Relaxed structures from a DFT study of interstitial O near the interface of amorphous SiO2 on amorphous InGaZnO4

They can include metastable forms and reference structures, such as a clean host or a free molecule. Learned potentials proposed many of the starting structures, and made any amorphous part.

A periodic cell (Ga20In20O151Si35Zn20, charge +2), relaxed in r2SCAN:
246
Lattice="11 0 0 0 11 0 0 0 26.3236" pbc="T T T"
Si 9.296 10.076 0.135
O 4.725 10.271 0.12
O 7.605 9.964 0.223
O 6.715 1.886 0.361
O 9.757 0.547 0.45
O 4.646 3.739 0.549
O 1.556 7.468 0.504
Zn 8.837 2.149 0.575
Zn 0.454 5.788 0.577
Ga 6.265 0.165 0.733
O 2.163 2.489 0.739
O 2.061 10.398 0.809
In 5.414 5.783 0.899
O 9.547 6.025 0.99
O 6.624 7.47 1.174
O 9.999 9.044 1.2
In 8.619 7.568 1.888
Ga 0.933 8.744 1.862
Zn 3.028 3.875 1.955
In 1.895 0.995 2.195
O 9.091 3.231 2.159
O 1.093 4.733 2.18
O 6.062 10.822 2.509
O 4.333 5.407 2.667
Zn 4.629 9.394 2.658
Ga 10.728 3.613 2.847
O 2.747 8.464 2.806
O 0.009 7.486 3.069
O 0.749 10.257 3.147
O 6.047 2.861 3.173
O 3.514 10.949 3.324
O 0.505 2.041 3.375
Zn 7.896 2.478 3.422
O 3.187 2.566 3.45
Zn 3.708 7.003 3.712
O 8.181 8.561 3.671
Ga 5.595 4.534 3.769
Zn 7.428 10.306 3.846
O 7.059 5.654 3.882
Zn 0.853 5.918 3.856
In 5.044 1.23 3.988
Ga 2.27 9.823 4.125
O 8.582 0.844 4.222
O 5.167 8.248 4.245
O 10.408 4.532 4.495
In 10.662 0.623 4.669
Zn 6.864 7.425 4.841
In 9.992 8.18 4.753
O 2.456 6.149 4.915
Ga 2.568 2.231 5.154
In 8.457 4.957 5.317
O 6.203 10.938 5.293
O 1.762 0.597 5.432
O 4.828 4.635 5.448
O 7.326 3.199 5.609
O 2.688 9.025 5.691
O 10.589 9.841 5.742
O 4.281 1.919 5.915
O 8.623 6.965 5.852
Zn 5.061 9.334 5.933
O 0.215 6.996 6.076
In 7.901 1.237 6.323
O 10.079 1.884 6.327
O 1.892 3.57 6.314
Zn 10.876 3.665 6.309
Ga 3.202 5.008 6.261
Ga 1.919 7.53 6.461
Ga 5.695 3.551 6.718
O 6.256 7.988 6.938
In 2.058 10.501 7.241
O 9.44 4.779 7.293
O 3.055 6.419 7.42
Ga 10.018 6.638 7.473
O 4.287 10.19 7.535
O 8.226 10.556 7.504
Ga 4.59 1.008 7.608
O 6.199 1.912 7.643
Zn 10.089 9.831 7.601
O 6.577 4.908 7.775
O 4.028 3.93 7.865
Ga 7.568 8.872 7.868
O 1.565 8.625 8.124
O 2.825 1.287 8.273
Zn 10.372 1.664 8.311
Zn 5.686 6.649 8.307
O 9.249 8.14 8.286
O 0.362 0.019 8.434
Ga 2.397 3.086 8.368
O 8.527 2.253 8.613
Ga 8.03 4.063 8.592
O 0.571 3.238 8.786
O 0.372 6.153 8.752
In 2.283 6.989 9.347
O 4.378 7.677 9.438
Ga 6.885 1.543 9.502
O 5.149 0.719 9.643
O 6.895 9.166 9.587
Zn 4.874 4.164 9.721
Ga 10.823 4.689 9.687
In 4.811 9.644 9.665
Zn 0.898 9.645 9.892
O 8.981 4.872 9.981
O 6.61 3.324 10.106
O 3.142 3.102 10.205
O 6.346 6.215 10.402
O 3.544 5.615 10.506
In 3.141 1.113 10.622
O 2.81 10.086 10.551
O 10.331 10.408 10.834
In 8.399 9.693 10.866
O 1.355 8.03 11.048
O 7.734 0.845 11.067
Ga 7.984 5.939 11.16
Ga 4.807 6.829 11.205
O 0.611 5.047 11.313
Zn 2.475 4.339 11.495
O 9.038 7.356 11.658
Ga 10.622 0.941 11.816
O 9.963 2.652 11.786
In 7.87 2.837 11.901
O 1.393 1.488 12.001
O 4.786 8.559 12.007
In 0.126 6.929 12.338
O 3.996 0.638 12.482
In 2.72 8.961 12.546
O 7.617 4.809 12.585
Zn 0.119 3.859 12.841
O 7.581 9.495 12.768
O 5.832 2.619 12.959
O 4.444 5.823 13.027
O 10.002 0.116 13.425
O 2.249 4.349 13.41
O 2.119 7.041 13.406
Zn 7.981 0.281 13.522
Zn 8.509 7.938 13.522
Ga 5.766 9.238 13.517
Si 5.037 1.315 13.561
In 5.916 4.522 13.744
O 10.289 5.463 13.696
O 10.413 8.437 13.732
In 2.279 1.135 13.833
O 1.402 10.167 13.82
O 6.081 0.121 13.912
Si 2.987 5.745 13.863
O 8.335 2.143 14.063
Si 10.817 9.921 14.197
O 6.608 7.736 14.325
O 4.04 9.312 14.466
O 10.996 2.648 14.609
O 4.025 1.758 14.734
Si 9.339 2.579 15.22
Si 9.75 5.508 15.216
O 3.359 5.745 15.441
O 8.62 6.688 15.379
O 6.338 5.303 15.514
Si 6.963 6.764 15.591
O 9.067 4.096 15.652
O 10.34 10.116 15.75
O 1.527 1.567 15.847
O 0.863 2.859 15.751
Si 3.979 9.647 16.062
O 0.009 5.741 16.175
O 9.534 1.566 16.436
O 5.295 10.477 16.424
O 2.652 10.521 16.483
O 7.822 10.686 16.578
O 4.358 3.754 16.82
Si 9.406 10.973 16.76
Si 3.552 5.148 16.938
O 6.551 7.456 16.979
O 4.035 8.359 17.018
O 6.173 1.773 17.244
Si 6.435 0.166 17.295
Si 2.307 0.896 17.255
O 2.073 4.907 17.58
Si 0.562 5.5 17.666
Si 4.875 2.589 17.8
Si 5.162 7.511 17.832
O 3.603 1.566 17.881
O 4.442 6.071 17.935
O 1.168 0.899 18.347
O 0.558 6.971 18.334
O 9.865 10.694 18.272
O 10.588 4.489 18.48
O 6.387 10.678 18.833
Si 10.793 0.667 19.18
O 5.65 8.156 19.238
O 9.978 2.046 19.35
O 5.263 3.166 19.257
O 2.573 8.085 19.649
Si 10.311 3.565 19.787
Si 1.131 7.353 19.784
Si 5.799 9.639 19.924
O 3.096 3.98 20.424
O 4.271 9.983 20.354
O 0.185 0.004 20.574
Si 4.687 3.86 20.598
O 1.313 5.985 20.608
O 0.138 8.37 20.552
O 0.647 3.459 20.672
O 9.116 4.159 20.718
O 5.226 5.377 20.808
Si 3.299 8.818 20.91
Si 1.755 4.523 21.113
O 6.668 9.715 21.27
Si 0.571 9.681 21.415
O 4.053 7.66 21.766
O 2.148 9.564 21.759
O 5.027 2.979 21.904
Si 4.997 6.378 22.063
Si 8.83 3.956 22.305
O 6.466 6.909 22.426
O 7.568 2.989 22.524
O 1.901 4.641 22.706
O 6.058 0.81 22.849
O 10.819 9.755 22.813
Si 6.727 10.338 22.789
O 8.87 8.004 22.862
Si 6.116 2.41 22.953
O 10.181 3.416 23.002
O 8.523 5.377 23.083
O 8.313 10.57 23.085
O 4.354 5.503 23.292
Si 7.824 6.853 23.253
Si 9.393 9.434 23.45
Si 2.912 5.018 23.895
O 6.062 9.358 23.864
O 5.752 2.89 24.465
Si 10.581 3.416 24.58
O 2.365 6.322 24.702
O 0.739 2.319 24.831
O 2.971 3.666 24.801
O 7.545 6.911 24.858
O 9.626 9.381 25.034
O 2.993 0.894 25.148
O 2.837 9.063 25.071
O 10.916 4.904 25.183
O 9.134 3.151 25.307
Si 2.246 2.341 25.441
In 8.714 5.25 25.627
Si 2.754 7.547 25.691
In 6.173 8.447 25.661
Si 3.135 10.442 25.909
Si 5.938 3.202 26.044
O 4.308 7.253 26.168
O 6.877 4.532 26.282

A periodic cell (Ga20In20O151Si35Zn20, charge +2), relaxed in r2SCAN:
246
Lattice="11 0 0 0 11 0 0 0 26.3236" pbc="T T T"
O 6.886 4.548 0.028
Si 9.291 10.102 0.129
O 7.601 9.982 0.221
O 4.697 10.291 0.192
O 6.714 1.905 0.432
O 9.741 0.573 0.472
O 1.55 7.491 0.537
Zn 8.832 2.179 0.614
O 4.641 3.767 0.596
Zn 0.459 5.807 0.556
Ga 6.264 0.175 0.756
O 2.158 2.523 0.763
In 5.407 5.813 0.92
O 2.031 10.42 0.861
O 9.555 6.049 0.997
O 6.632 7.494 1.175
O 9.998 9.079 1.206
In 8.63 7.588 1.904
Ga 0.92 8.781 1.879
Zn 3.03 3.9 1.98
In 1.916 1.036 2.228
O 9.089 3.272 2.186
O 1.1 4.778 2.186
O 6.077 10.834 2.539
Zn 4.638 9.413 2.649
O 4.331 5.439 2.698
O 2.743 8.489 2.825
Ga 10.737 3.657 2.853
O 10.978 7.554 3.111
O 6.027 2.884 3.196
O 0.736 10.263 3.234
O 0.49 2.065 3.358
O 3.529 10.968 3.356
O 3.176 2.576 3.48
Zn 7.887 2.557 3.468
Zn 3.7 7.027 3.729
O 8.164 8.575 3.677
Ga 5.59 4.559 3.793
Zn 0.85 5.987 3.838
O 7.054 5.676 3.922
Zn 7.465 10.339 3.857
In 5.077 1.233 4.027
Ga 2.297 9.834 4.145
O 8.575 0.907 4.233
O 5.157 8.271 4.262
O 10.421 4.608 4.483
In 10.673 0.65 4.669
In 9.969 8.28 4.798
O 2.437 6.194 4.941
Zn 6.862 7.448 4.858
Ga 2.591 2.226 5.195
O 6.257 10.925 5.332
In 8.463 4.987 5.365
O 1.75 0.601 5.479
O 4.821 4.629 5.474
O 7.359 3.212 5.588
O 2.666 9.062 5.735
O 4.288 1.881 5.947
O 8.623 6.995 5.878
Zn 5.076 9.347 5.947
O 10.121 10.015 5.854
O 0.195 7.149 6.122
In 7.995 1.26 6.338
O 10.173 1.976 6.269
O 1.948 3.585 6.34
Zn 10.946 3.773 6.257
Ga 3.2 5.039 6.263
Ga 1.916 7.568 6.511
Ga 5.728 3.567 6.742
O 6.243 7.999 6.961
O 9.523 4.817 7.297
In 2.129 10.557 7.306
O 2.969 6.396 7.467
Ga 9.965 6.721 7.479
O 6.251 1.914 7.602
O 4.316 10.172 7.572
Ga 4.68 0.981 7.65
O 6.664 4.934 7.727
Zn 10.013 9.98 7.807
O 4.13 3.993 7.94
Ga 7.49 8.917 7.95
O 7.965 10.748 7.91
Zn 10.572 1.829 8.231
O 1.61 8.7 8.195
Zn 5.656 6.589 8.318
O 9.197 8.248 8.271
O 0.423 0.123 8.438
O 2.947 1.336 8.368
O 8.682 2.244 8.447
Ga 2.53 3.146 8.451
Ga 8.047 4.003 8.605
O 0.712 3.366 8.844
O 0.279 6.291 8.811
Ga 7.179 1.24 9.302
In 2.209 7.026 9.405
O 4.353 7.532 9.479
O 5.318 0.59 9.681
Ga 10.76 4.773 9.663
O 6.821 8.86 9.685
In 4.805 9.516 9.738
Zn 5.097 4.063 9.82
O 6.798 3.113 9.92
O 8.915 4.975 9.932
Zn 0.982 9.685 9.967
O 3.344 3.143 10.297
O 6.083 5.822 10.485
O 2.91 10.126 10.627
O 10.205 10.163 10.563
In 3.388 1.119 10.69
O 3.192 5.712 10.724
O 7.991 0.63 10.95
In 8.375 9.276 10.972
O 1.364 8.091 11.132
Ga 7.807 5.774 11.237
O 1.096 1.345 11.269
O 0.491 5.026 11.349
Ga 4.663 6.694 11.347
Ga 10.002 0.807 11.397
O 9.723 2.63 11.379
Zn 2.299 4.229 11.494
O 8.787 7.256 11.7
In 7.696 2.704 11.838
O 1.311 2.441 12.049
O 4.729 8.484 12.029
O 5.685 2.514 12.401
In 0.205 6.912 12.416
Zn 10.605 3.798 12.653
O 7.513 4.643 12.652
In 2.679 9.041 12.705
O 3.47 1.044 12.834
O 7.518 9.437 12.908
O 9.837 0.065 13.135
O 4.507 5.758 13.11
Si 4.936 1.477 13.434
O 2.361 4.316 13.478
O 2.158 6.993 13.476
O 5.842 0.144 13.607
Zn 7.846 0.212 13.627
O 10.225 5.505 13.644
Zn 8.464 7.835 13.648
O 10.331 8.452 13.561
Ga 5.701 9.144 13.554
O 1.301 10.243 13.651
In 5.793 4.196 13.894
Si 3.067 5.737 13.949
O 8.22 2.065 14.002
Si 10.758 9.972 13.972
In 2.173 2.295 14.205
O 10.917 2.657 14.194
O 6.538 7.652 14.391
O 4.034 9.245 14.505
O 4.56 2.521 14.619
Si 9.479 2.527 14.97
Si 9.732 5.441 15.186
O 8.588 6.617 15.376
O 9.069 4.008 15.491
O 6.33 5.183 15.541
O 3.405 5.674 15.524
O 10.233 10.117 15.512
Si 6.925 6.643 15.622
Si 4.024 9.704 16.089
O 9.68 1.571 16.242
O 1.96 2.054 16.152
O 10.983 5.693 16.152
O 5.357 10.598 16.261
O 2.721 10.555 16.492
O 7.851 10.777 16.481
Si 9.457 0.015 16.61
O 6.591 7.327 17.036
O 4.346 3.74 17.063
Si 3.543 5.126 17.058
O 4.191 8.456 17.082
Si 6.47 0.206 17.248
Si 2.438 0.985 17.244
O 6.263 1.814 17.334
O 2.039 4.944 17.634
Si 0.518 5.497 17.661
Si 5.218 7.498 17.89
O 3.785 1.413 18.046
Si 4.939 2.546 17.958
O 4.397 6.117 18.012
O 9.956 10.702 18.1
O 0.496 6.976 18.321
O 1.291 0.844 18.359
O 10.546 4.499 18.486
O 6.402 10.586 18.74
Si 10.867 0.645 19.067
O 10.034 2.019 19.263
O 5.721 8.106 19.308
O 5.358 3.116 19.416
O 2.542 8.085 19.62
Si 10.312 3.525 19.76
Si 1.105 7.344 19.761
Si 5.814 9.63 19.904
O 4.277 9.965 20.304
O 3.103 3.967 20.433
O 0.116 10.962 20.494
O 1.317 5.974 20.578
O 0.118 8.334 20.57
O 0.635 3.458 20.677
Si 4.687 3.856 20.676
O 9.095 4.073 20.704
O 5.216 5.379 20.865
Si 3.277 8.831 20.866
Si 1.752 4.52 21.1
O 6.656 9.784 21.267
Si 0.544 9.686 21.37
O 2.129 9.597 21.707
O 4.018 7.681 21.756
O 4.96 3.024 22.034
Si 4.976 6.418 22.08
Si 8.811 3.946 22.291
O 6.445 6.961 22.441
O 7.535 3.009 22.565
O 1.907 4.665 22.7
O 10.805 9.789 22.782
Si 6.707 10.367 22.797
O 6.033 0.834 22.902
O 8.864 8.027 22.875
Si 6.091 2.431 23.015
O 10.154 3.415 23.019
O 8.516 5.393 23.033
O 8.292 10.591 23.11
Si 7.821 6.863 23.233
O 4.343 5.569 23.34
Si 9.392 9.464 23.439
Si 2.9 5.047 23.902
O 6.036 9.383 23.875
O 5.758 2.898 24.54
Si 10.564 3.429 24.587
O 2.336 6.335 24.738
O 2.96 3.695 24.819
O 7.545 6.904 24.848
O 0.729 2.345 24.86
O 9.641 9.42 25.03
O 2.818 9.089 25.115
O 2.976 0.913 25.196
O 10.893 4.926 25.179
O 9.126 3.169 25.341
Si 2.238 2.372 25.463
In 8.703 5.27 25.635
In 6.184 8.448 25.648
Si 2.743 7.565 25.715
Si 3.115 10.464 25.955
Si 5.941 3.221 26.108
O 4.3 7.276 26.188

A periodic cell (Ga20In20O151Si35Zn20, charge +2), relaxed in r2SCAN:
246
Lattice="11 0 0 0 11 0 0 0 26.3236" pbc="T T T"
Si 9.308 10.075 0.121
O 7.616 9.95 0.195
O 4.708 10.25 0.171
O 6.716 1.874 0.395
O 9.746 0.54 0.511
O 1.567 7.444 0.513
Zn 8.826 2.145 0.617
O 4.648 3.733 0.572
Zn 0.461 5.771 0.567
Ga 6.273 0.142 0.729
O 2.161 2.476 0.744
O 2.036 10.371 0.82
In 5.42 5.774 0.907
O 9.554 5.998 1.003
O 6.638 7.459 1.174
O 10.008 9.026 1.176
Ga 0.946 8.745 1.848
In 8.632 7.558 1.886
Zn 3.03 3.865 1.956
In 1.887 0.99 2.197
O 9.073 3.231 2.195
O 1.093 4.731 2.189
O 6.076 10.816 2.51
Zn 4.631 9.397 2.637
O 4.333 5.415 2.676
O 2.753 8.462 2.814
Ga 10.72 3.627 2.863
O 0.011 7.493 3.066
O 6.036 2.869 3.181
O 0.745 10.248 3.162
O 3.515 10.946 3.316
O 0.485 2.04 3.36
Zn 7.883 2.502 3.481
O 3.173 2.558 3.452
Zn 3.716 7.006 3.721
O 8.187 8.569 3.666
Ga 5.591 4.543 3.778
O 7.052 5.668 3.918
Zn 0.861 5.928 3.852
Zn 7.43 10.309 3.852
In 5.039 1.23 3.988
Ga 2.277 9.822 4.127
O 8.579 0.848 4.251
O 5.169 8.261 4.252
O 10.402 4.551 4.506
In 10.672 0.627 4.665
In 10.005 8.207 4.745
O 2.455 6.168 4.93
Zn 6.867 7.445 4.865
Ga 2.573 2.238 5.167
O 6.203 10.928 5.283
O 1.762 0.598 5.428
O 4.81 4.619 5.447
In 8.445 4.978 5.364
O 7.337 3.194 5.592
O 2.684 9.037 5.705
O 10.561 9.866 5.766
O 4.274 1.907 5.918
O 8.636 6.997 5.854
Zn 5.053 9.345 5.949
O 0.218 7.044 6.085
In 7.927 1.257 6.345
O 10.124 1.894 6.33
O 1.9 3.584 6.314
Zn 10.893 3.696 6.314
Ga 3.203 5.017 6.276
Ga 1.927 7.538 6.473
Ga 5.69 3.558 6.726
O 6.259 7.991 6.928
In 2.052 10.52 7.248
O 9.475 4.814 7.306
O 3.045 6.428 7.438
Ga 10.019 6.683 7.476
O 8.191 10.579 7.537
Ga 4.551 1.01 7.639
O 6.18 1.881 7.609
Zn 10.057 9.864 7.62
O 4.288 10.188 7.551
O 6.622 4.958 7.678
O 4.047 3.942 7.878
Ga 7.543 8.886 7.89
O 1.582 8.669 8.168
O 2.787 1.294 8.261
Zn 10.386 1.706 8.327
Zn 5.704 6.657 8.344
O 9.241 8.172 8.295
Ga 2.413 3.092 8.393
O 0.335 0.037 8.468
O 8.536 2.272 8.511
Ga 8.002 4.08 8.596
O 0.58 3.283 8.78
O 0.386 6.221 8.751
Ga 6.87 1.495 9.404
In 2.315 7.015 9.38
O 4.389 7.681 9.459
Ga 10.807 4.751 9.634
O 6.882 9.129 9.609
O 5.095 0.742 9.669
In 4.802 9.653 9.738
Zn 4.865 4.172 9.78
O 6.641 3.33 9.934
Zn 0.925 9.648 9.916
O 8.974 4.887 9.981
O 3.151 3.114 10.21
O 6.315 6.166 10.412
O 3.517 5.63 10.553
O 2.819 10.14 10.626
In 3.105 1.155 10.782
O 7.731 0.747 10.888
In 8.424 9.638 10.885
O 10.387 10.378 10.873
O 1.381 8.059 11.072
Ga 7.951 5.91 11.214
O 0.543 5.07 11.315
Ga 4.807 6.817 11.279
Zn 2.366 4.353 11.462
O 9.85 2.53 11.65
In 7.81 2.759 11.748
O 8.997 7.364 11.662
Ga 10.73 0.909 11.891
O 1.389 1.676 12.038
O 4.767 8.594 12.002
O 5.847 2.493 12.409
In 0.156 7.006 12.384
Zn 10.598 3.964 12.615
O 7.605 4.694 12.571
In 2.708 9.061 12.681
O 3.741 0.857 12.795
O 7.552 9.483 12.782
O 4.61 5.863 13.057
O 9.9 0.071 13.371
Si 5.124 1.438 13.43
O 2.557 4.297 13.376
O 2.197 6.975 13.39
Ga 5.742 9.196 13.546
Zn 7.932 0.234 13.569
O 10.214 5.562 13.646
Zn 8.487 7.926 13.568
O 1.329 10.186 13.748
O 5.993 0.13 13.806
In 5.856 4.234 13.783
O 10.362 8.437 13.782
Si 3.155 5.754 13.875
In 2.416 2.183 13.963
O 8.084 2.11 14.112
O 0.404 3.15 14.227
Si 10.811 9.941 14.197
O 6.629 7.731 14.37
O 4.627 2.53 14.531
O 4.049 9.207 14.492
O 10.716 2.087 14.723
Si 9.752 5.488 15.2
Si 9.124 2.492 15.271
O 6.37 5.216 15.445
O 8.62 6.645 15.415
O 3.447 5.67 15.466
O 9.09 4.053 15.556
Si 6.959 6.678 15.588
O 10.305 10.206 15.728
O 2.061 1.896 15.914
O 0.02 5.686 16.145
Si 3.977 9.598 16.089
O 5.288 10.495 16.338
O 2.664 10.417 16.531
O 9.241 1.555 16.554
O 7.788 10.528 16.624
Si 9.346 10.936 16.807
O 4.358 3.679 16.972
Si 3.577 5.08 16.988
O 6.576 7.322 17.009
O 4.124 8.321 17.049
Si 2.412 0.919 17.129
Si 6.408 0.101 17.301
O 6.228 1.72 17.302
O 2.074 4.901 17.578
Si 0.559 5.458 17.649
Si 4.903 2.483 17.899
Si 5.203 7.434 17.87
O 3.719 1.379 17.985
O 4.444 6.018 17.989
O 1.167 0.924 18.148
O 0.521 6.93 18.319
O 9.886 10.659 18.287
O 10.594 4.442 18.47
O 6.319 10.589 18.827
Si 10.9 0.651 19.092
O 5.684 8.069 19.285
O 10.041 1.996 19.359
O 5.31 3.067 19.355
O 2.549 8.019 19.652
Si 10.345 3.516 19.783
Si 1.086 7.326 19.768
Si 5.779 9.566 19.947
O 3.128 4.06 20.409
O 4.255 9.887 20.395
O 0.103 8.368 20.517
O 0.391 10.991 20.465
Si 4.703 3.826 20.636
O 1.238 5.975 20.631
O 0.68 3.44 20.68
O 9.134 4.1 20.713
O 5.33 5.306 20.872
Si 3.279 8.72 20.926
Si 1.764 4.533 21.107
O 6.656 9.693 21.289
Si 0.591 9.672 21.363
O 4.04 7.556 21.767
O 2.132 9.435 21.808
O 4.945 2.957 21.978
Si 5.037 6.329 22.092
Si 8.818 3.929 22.291
O 7.523 3.003 22.525
O 6.48 6.926 22.467
O 1.935 4.634 22.704
O 10.767 9.847 22.715
Si 6.687 10.323 22.801
O 6.03 0.799 22.861
O 8.901 8.008 22.879
Si 6.084 2.397 22.973
O 10.151 3.369 23.017
O 8.543 5.366 23.065
O 8.264 10.562 23.129
O 4.399 5.471 23.342
Si 7.861 6.846 23.252
Si 9.398 9.464 23.427
Si 2.939 4.99 23.9
O 6.002 9.359 23.884
O 5.753 2.859 24.5
Si 10.573 3.384 24.584
O 2.38 6.285 24.722
O 0.736 2.294 24.841
O 2.976 3.636 24.808
O 7.591 6.902 24.865
O 9.694 9.441 25.009
O 2.838 9.04 25.087
O 2.988 0.866 25.169
O 10.908 4.879 25.181
O 9.138 3.124 25.342
Si 2.245 2.318 25.445
In 8.718 5.229 25.629
In 6.186 8.416 25.649
Si 2.765 7.52 25.697
Si 3.128 10.416 25.927
Si 5.94 3.187 26.069
O 4.32 7.239 26.179
O 6.883 4.517 26.301

A periodic cell (Ga20In20O151Si35Zn20, charge +2, net moment 2 μB), relaxed in r2SCAN:
246
Lattice="11 0 0 0 11 0 0 0 26.3236" pbc="T T T"
O 6.895 4.559 0.039
Si 9.299 10.108 0.12
O 7.607 9.999 0.221
O 4.695 10.313 0.182
O 9.766 0.579 0.425
O 6.724 1.921 0.431
Zn 0.469 5.823 0.538
O 1.557 7.51 0.53
Zn 8.855 2.183 0.569
O 4.642 3.782 0.578
Ga 6.267 0.19 0.741
O 2.143 2.543 0.738
O 2.031 10.438 0.844
In 5.416 5.832 0.911
O 9.571 6.066 0.994
O 6.663 7.497 1.155
O 10.005 9.094 1.207
Zn 3.039 3.919 1.949
In 8.652 7.598 1.917
Ga 0.914 8.798 1.873
O 9.13 3.271 2.148
In 1.911 1.054 2.203
O 1.115 4.8 2.174
O 6.07 10.861 2.525
Zn 4.616 9.446 2.623
O 4.34 5.461 2.686
Ga 10.758 3.673 2.842
O 2.719 8.515 2.82
O 10.965 7.574 3.113
O 6.05 2.922 3.187
O 0.725 10.294 3.224
O 3.517 10.99 3.345
O 0.538 2.103 3.397
O 3.2 2.592 3.436
Zn 7.904 2.565 3.404
Zn 3.696 7.052 3.704
O 8.166 8.599 3.683
Ga 5.603 4.592 3.786
Zn 0.854 6.008 3.822
Zn 7.456 10.362 3.843
O 7.07 5.705 3.905
In 5.072 1.269 3.984
Ga 2.283 9.863 4.143
O 8.581 0.929 4.207
O 5.151 8.3 4.219
O 10.43 4.623 4.473
In 10.669 0.668 4.664
Zn 6.86 7.471 4.841
In 9.969 8.302 4.809
O 2.439 6.223 4.923
Ga 2.559 2.249 5.135
In 8.483 5.005 5.34
O 6.246 10.971 5.317
O 1.745 0.617 5.481
O 4.837 4.678 5.472
O 7.362 3.255 5.6
O 2.652 9.089 5.731
O 4.269 1.922 5.887
O 8.636 6.999 5.879
Zn 5.068 9.375 5.896
O 10.129 10.036 5.867
O 0.2 7.17 6.132
Ga 3.19 5.046 6.239
In 7.988 1.287 6.304
O 10.166 1.985 6.269
O 1.942 3.606 6.283
Zn 10.949 3.776 6.255
Ga 1.926 7.585 6.495
Ga 5.742 3.61 6.732
O 6.25 8.029 6.894
O 9.522 4.826 7.313
In 2.105 10.586 7.318
O 2.96 6.4 7.449
Ga 4.668 1.007 7.526
Ga 9.962 6.735 7.475
O 4.311 10.199 7.529
O 6.234 1.94 7.577
O 6.655 4.952 7.769
Zn 9.999 9.999 7.821
O 4.124 4.006 7.923
Ga 7.486 8.934 7.909
O 7.953 10.768 7.888
Zn 10.565 1.823 8.233
O 1.633 8.725 8.211
Zn 5.655 6.633 8.257
O 9.183 8.259 8.261
O 2.986 1.344 8.361
O 8.676 2.241 8.443
O 0.412 0.119 8.502
Ga 2.558 3.142 8.481
Ga 8.059 4.003 8.606
O 0.728 3.371 8.794
O 0.265 6.325 8.836
Ga 7.187 1.234 9.257
In 2.227 7.038 9.387
O 4.376 7.554 9.426
O 5.386 0.56 9.65
Ga 10.793 4.771 9.632
O 6.778 8.837 9.625
In 4.761 9.53 9.649
Zn 5.119 4.118 9.769
O 6.793 3.099 9.927
O 8.948 4.893 9.976
Zn 0.938 9.687 9.978
O 3.372 3.168 10.315
O 6.096 5.811 10.504
O 10.092 10.063 10.595
In 3.675 1.181 10.713
O 3.204 5.769 10.708
O 2.951 10.235 10.676
O 7.864 0.58 10.965
In 8.266 9.146 10.984
O 1.272 1.819 11.124
O 1.368 8.104 11.137
Ga 7.805 5.696 11.248
O 0.527 4.926 11.331
Ga 4.67 6.706 11.304
O 9.736 2.452 11.408
Ga 9.703 0.613 11.517
Zn 2.402 4.301 11.557
O 0.898 0.821 11.729
O 8.755 7.187 11.711
In 7.66 2.638 11.845
O 4.704 8.443 12.042
O 5.624 2.478 12.409
In 0.228 6.852 12.391
Zn 10.578 3.757 12.587
O 7.52 4.567 12.668
In 2.676 8.997 12.699
O 3.347 1.207 12.878
O 7.455 9.39 12.944
O 4.499 5.705 13.108
O 9.748 10.894 13.253
Si 4.869 1.479 13.481
O 2.357 4.266 13.51
O 2.156 6.938 13.478
O 5.731 0.119 13.604
O 10.24 5.433 13.606
O 10.316 8.305 13.605
Ga 5.676 9.057 13.569
Zn 8.434 7.767 13.652
O 1.266 10.107 13.697
Zn 7.74 0.128 13.863
In 5.794 4.182 13.9
O 8.286 1.994 13.963
O 0.025 2.538 14.037
Si 3.078 5.703 13.966
Si 10.729 9.819 14.034
In 2.218 2.371 14.422
O 6.527 7.557 14.418
O 4.026 9.184 14.528
O 4.574 2.512 14.695
Si 9.6 2.427 14.878
Si 9.773 5.369 15.159
O 8.597 6.502 15.375
O 9.209 3.894 15.451
O 3.421 5.628 15.539
O 6.342 5.094 15.585
Si 6.943 6.555 15.646
O 10.25 9.93 15.594
O 9.838 1.454 16.131
O 0.024 5.678 16.114
Si 4.048 9.668 16.102
O 5.386 10.565 16.247
O 1.896 2.021 16.325
O 7.87 10.818 16.39
O 2.758 10.534 16.511
Si 9.499 10.949 16.595
O 4.311 3.693 17.106
Si 3.554 5.103 17.086
O 6.634 7.258 17.058
O 4.244 8.428 17.101
Si 6.495 0.19 17.229
Si 2.446 0.915 17.342
O 6.26 1.789 17.347
O 2.044 4.955 17.649
Si 0.524 5.51 17.64
Si 5.263 7.46 17.907
Si 4.94 2.51 17.995
O 4.426 6.087 18.026
O 3.806 1.358 18.117
O 9.908 10.696 18.12
O 0.496 6.994 18.289
O 1.325 0.662 18.465
O 10.54 4.521 18.459
O 6.48 10.532 18.704
Si 10.848 0.608 19.095
O 10.086 2.029 19.202
O 5.767 8.077 19.32
O 5.381 3.103 19.436
O 2.553 8.107 19.573
Si 10.326 3.531 19.725
Si 1.121 7.358 19.726
Si 5.859 9.612 19.888
O 4.316 9.964 20.249
O 3.115 3.955 20.432
O 1.353 5.986 20.532
O 0.644 3.48 20.648
O 0.137 8.336 20.552
O 10.993 10.957 20.554
Si 4.7 3.857 20.685
O 9.095 4.049 20.664
Si 3.287 8.857 20.818
O 5.216 5.386 20.856
Si 1.765 4.534 21.079
O 6.682 9.797 21.256
Si 0.54 9.684 21.373
O 2.141 9.653 21.635
O 4.01 7.701 21.721
O 4.971 3.033 22.046
Si 4.969 6.44 22.059
Si 8.817 3.951 22.255
O 6.435 6.988 22.421
O 7.551 3.004 22.542
O 1.904 4.698 22.679
O 10.853 9.723 22.816
Si 6.747 10.377 22.788
O 6.064 0.839 22.9
O 8.862 8.026 22.852
Si 6.112 2.437 23.013
O 10.166 3.443 22.986
O 8.505 5.402 22.966
O 8.337 10.594 23.084
Si 7.817 6.862 23.202
O 4.336 5.596 23.319
Si 9.411 9.445 23.437
Si 2.898 5.067 23.886
O 6.079 9.396 23.869
O 5.784 2.912 24.536
Si 10.563 3.456 24.558
O 2.343 6.351 24.735
O 0.725 2.366 24.829
O 2.961 3.71 24.794
O 7.545 6.888 24.818
O 9.621 9.388 25.032
O 2.824 9.106 25.102
O 2.972 0.93 25.177
O 10.895 4.948 25.16
O 9.12 3.194 25.302
Si 2.232 2.389 25.438
In 8.709 5.286 25.642
In 6.216 8.453 25.637
Si 2.752 7.584 25.709
Si 3.115 10.483 25.94
Si 5.952 3.236 26.106
O 4.311 7.298 26.183
